First-principles data

With r2SCAN, we obtain for an interstitial silicon atom in tetragonal PbTiO3 (remark: this charge state isn't settled) a shortest Si–O bond length, q = +3 of 1.72 angstrom. With HSE06, we obtain for a silicon-on-barium substitution in tetragonal BaTiO3 (remark: the perfect host is probably unstable at 0 K) a shortest Si–O bond length, q = +2 of 1.68 angstrom, a Si off-site displacement, q = +2 of 1.52 angstrom, a shortest Si–O bond length, q = +1 of 1.78 angstrom, a Si off-site displacement, q = +1 of 1.25 angstrom, a shortest Si–O bond length, q = 0 of 1.79 angstrom and a Si off-site displacement, q = 0 of 1.00 angstrom. Calculations on Si on Cu's site in Cu2O (Pn-3m) with r2SCAN yield a shortest Si–O bond length, q = +1 of 1.70 angstrom and a Si off-site displacement, q = +1 of 0.82 angstrom. Calculations on Si on Nb's site in B-Nb2O5 (C2/c) with DD-RSH-CAM yield a shortest Si–O bond length, q = +3 of 1.62 angstrom, a Si off-site displacement, q = +3 of 1.66 angstrom, a shortest Si–O bond length, q = -1 of 1.74 angstrom and a Si off-site displacement, q = -1 of 0.24 angstrom. With DD-RSH-CAM, we obtain for a silicon-on-gallium substitution in α-Ga2O3 (R-3c, no. 167) a shortest Si–O bond length, q = +1 of 1.77 angstrom and a Si off-site displacement, q = +1 of 0.11 angstrom. With HSE06, we obtain for an interstitial silicon atom in YAG (Y3Al5O12) (Ia-3d, no. 230) a shortest Si–O bond length, q = +4 of 1.59 angstrom, a shortest Si–O bond length, q = +2 of 1.64 angstrom and a shortest Si–O bond length, q = 0 of 1.70 angstrom. With HSE06, we obtain for a silicon-on-zirconium substitution in HfZrO4 (P-1, no. 2) (ordered phase of the alloy) a shortest Si–O bond length, q = +4 of 1.68 angstrom, a Si off-site displacement, q = +4 of 0.57 angstrom, a shortest Si–O bond length, q = +2 of 1.65 angstrom, a Si off-site displacement, q = +2 of 0.65 angstrom, a shortest Si–O bond length, q = 0 of 1.64 angstrom and a Si off-site displacement, q = 0 of 0.53 angstrom. Calculations on a silicon-on-oxygen substitution in wurtzite ZnO (P63mc, no. 186) with HSE06 yield a shortest Si–O bond length, q = +4 of 1.65 angstrom, a Si off-site displacement, q = +4 of 2.14 angstrom, a shortest Si–O bond length, q = +2 of 1.67 angstrom and a Si off-site displacement, q = +2 of 2.59 angstrom. Calculations on a silicon-on-tin substitution in rutile SnO2 (P42/mnm, no. 136) with r2SCAN yield a shortest Si–O bond length, q = +1 of 1.79 angstrom and a Si off-site displacement, q = +1 of 0.14 angstrom. With DD-RSH-CAM, we obtain for an interstitial silicon atom in t-ZrO2 a shortest Si–O bond length, q = +4 of 1.62 angstrom. With DD-RSH-CAM, we obtain for interstitial Si in cubic Sc2O3 (Ia-3) a shortest Si–O bond length, q = +4 of 1.60 angstrom, a shortest Si–O bond length, q = +2 of 1.68 angstrom, a shortest Si–O bond length, q = 0 of 1.67 angstrom and a shortest Si–O bond length, q = -2 of 1.69 angstrom. With DD-RSH-CAM, we obtain for Si on O's site in ferroelectric LiTaO3 (R3c) a shortest Si–O bond length, q = 0 of 1.73 angstrom, a Si off-site displacement, q = 0 of 0.82 angstrom, a shortest Si–Li bond length, q = -2 of 2.32 angstrom and a Si off-site displacement, q = -2 of 1.00 angstrom. With r2SCAN, we obtain for a silicon-on-oxygen substitution in B-Ta2O5 (C2/c, no. 15) (site 4e (2 × Ta, mean bond length 1.91 Å)) (remark: this charge state isn't settled) a shortest Si–O bond length, q = +1 of 1.69 angstrom, a Si off-site displacement, q = +1 of 1.92 angstrom, a shortest Si–O bond length, q = -2 of 1.77 angstrom and a Si off-site displacement, q = -2 of 1.38 angstrom. With DD-RSH-CAM, we obtain for a silicon-on-oxygen substitution in ZnInGaO4 (R3m, no. 160) (site 3a, local environment Zn: 1, In: 3, mean bond length at the site 2.13 Å) (remark: this charge state isn't settled) a shortest Si–O bond length, q = +6 of 1.61 angstrom, a Si off-site displacement, q = +6 of 2.35 angstrom, a shortest Si–O bond length, q = +4 of 1.61 angstrom, a Si off-site displacement, q = +4 of 3.09 angstrom, a shortest Si–O bond length, q = +2 of 1.62 angstrom and a Si off-site displacement, q = +2 of 2.40 angstrom. With r2SCAN+rVV10, we obtain for a silicon-on-tin substitution in romarchite (SnO) a shortest Si–O bond length, q = +1 of 1.78 angstrom and a Si off-site displacement, q = +1 of 0.63 angstrom. With r2SCAN, we obtain for a silicon-on-hafnium substitution in monoclinic HfO2 a shortest Si–O bond length, q = +4 of 1.69 angstrom, a Si off-site displacement, q = +4 of 0.57 angstrom, a shortest Si–O bond length, q = +3 of 1.71 angstrom, a Si off-site displacement, q = +3 of 0.47 angstrom, a shortest Si–O bond length, q = +2 of 1.66 angstrom and a Si off-site displacement, q = +2 of 0.63 angstrom. With DD-RSH-CAM, we obtain for a silicon-on-oxygen substitution in cubic Dy2O3 (remark: this charge state isn't settled) a shortest Si–O bond length, q = +3 of 1.65 angstrom, a Si off-site displacement, q = +3 of 2.46 angstrom, a shortest Si–O bond length, q = 0 of 1.79 angstrom, a Si off-site displacement, q = 0 of 1.47 angstrom, a shortest Si–Dy bond length, q = -2 of 2.53 angstrom and a Si off-site displacement, q = -2 of 0.88 angstrom. With DD-RSH-CAM, we obtain for Si on O's site in ceria (CeO2) (Fm-3m) (remark: this charge state isn't settled) a shortest Si–O bond length, q = +6 of 1.63 angstrom, a Si off-site displacement, q = +6 of 2.15 angstrom, a shortest Si–O bond length, q = +3 of 1.67 angstrom, a Si off-site displacement, q = +3 of 0.43 angstrom, a shortest Si–Ce bond length, q = -2 of 2.55 angstrom and a Si off-site displacement, q = -2 of 0.00 angstrom. With DD-RSH-CAM, we obtain for a silicon-on-aluminum substitution in corundum (Al2O3) a shortest Si–O bond length, q = +1 of 1.76 angstrom, a Si off-site displacement, q = +1 of 0.06 angstrom, a shortest Si–O bond length, q = -1 of 1.97 angstrom and a Si off-site displacement, q = -1 of 0.28 angstrom. Calculations on an interstitial silicon atom in α-quartz GeO2 (P3121, no. 152) with HSE06 (remark: this charge state isn't settled) yield a shortest Si–O bond length, q = 0 of 1.61 angstrom. Calculations on a silicon-on-oxygen substitution in hexagonal La2O3 (2d site, 4 La + 3 O neighbours, mean distance 2.60 Å) with DD-RSH-CAM yield a shortest Si–O bond length, q = +6 of 1.61 angstrom, a Si off-site displacement, q = +6 of 0.79 angstrom, a shortest Si–O bond length, q = +5 of 1.61 angstrom, a Si off-site displacement, q = +5 of 0.80 angstrom, a shortest Si–O bond length, q = +4 of 1.68 angstrom and a Si off-site displacement, q = +4 of 0.78 angstrom.